ZnTiAs2S8 (space group C2) by r2SCAN+D3(BJ) => calculated widest band gap in the vicinity of the Fermi level 0.590 eV, calculated HOMO-LUMO energy gap ΔEHL 0.590 eV
Bi2S2BrCl (space group Pmn21) by PBE+D3 => directionally averaged hole effective mass (harmonic mean) 0.753 m_e
Ta2NbMoCo12 (space group Imm2) by WC (remark: doubtful: it includes the strain energy of another functional's geometry) => ΔEf -0.22 eV/atom
Si2CGe (space group P63mc), P on the C site, 1-in-8 replacement by DFT (PBEsol) => cell length a 3.505 angstrom, unit-cell edge length c 11.81 angstrom, average nearest-neighbor distance at the 4-coordinate dopant site 2.347 angstrom, relative change in volume per atom 4.574 %
ordered Rb0.5K0.5Ba3 (space group P-6m2), neutral Rb-on-Ba antisite (site 1 of 2), 24-atom supercell by r2SCAN meta-GGA => average outward displacement of the defect's nearest neighbors 0.038 angstrom, maximum host-atom displacement 0.136 angstrom
half-Heusler ZrCoBi, (110) slab, 10.9 Å thick film by DFT (PBE) => VBM depth below vacuum 3.98 eV
ScYAlN3 (space group P3m1), (11-20) surface, 4.7 Å film by DFT-LDA => surface energy per unit area 2.74 J/m2
W2Mo2Se5Te3 (space group P3m1), neutral Cu interstitial, 36 atoms per supercell, pure elements as reference by rev-vdW-DF2 => ΔEf 1.72 eV
GeSi4C4Sn (space group R3m), B on the C site (site 3 of 4), B doping level: 8.33% by DFT (PBEsol) => density of states within about 0.4 eV of the Fermi energy 0.107 states/eV per atom
Zr2N (space group P42/mnm), (001) slab, 8.2 Å thick film by rev-vdW-DF2 => surface energy per unit area 2.44 J/m2
AgGaO2 (space group P3m1), (11-20) slab, 4.6 Å thick film by DFT-LDA => VBM depth below vacuum 6.35 eV
Ag2Ga2SeS3 (space group C2) by revTPSS (remark: doubtful: it includes the strain energy of another functional's geometry) => mixing enthalpy with respect to I-42d AgGaS2 and I-42d AgGaSe2 2.436 meV/atom